## Ca2 Ge1 O4 [Fddd, #70]
DFT (r2SCAN) results
h⁺ polaron eff. mass: 6.1 m_e

## In2 S2 Se2 Zn1 [P1, #1]
r2SCAN+rVV10 and r2SCAN results
h⁺ polaron eff. mass: 0.68 m_e

## Hg2SnSiP4 [I-4]
DFT (r2SCAN) results
h⁺ polaron eff. mass: 0.42 m_e

## orthorhombic LiInSe2
r2SCAN+rVV10 and r2SCAN results
h⁺ polaron eff. mass: 1.5 m_e